Within PBE+D3, a sheet of gallium(II) sulfide (GaS) in No. 186 (1L) is found to have an electron affinity of 3.8 eV.
Within r2SCAN, the (11-20) surface of CdGeO3 in R-3c (7.9 Å film) is found to have an electron affinity of 5.3 eV.
A (0001) slab of tin dioxide (SnO2) in No. 154 (6.3 Å slab) was studied in r2SCAN, where its electron affinity equals 6.2 eV. Measurements on SnO2 (P42/mnm) find an electron affinity of 4.8 eV.
Within PW91, a sheet of PbBi2Te4 is found to have an electron affinity of 4.5 eV.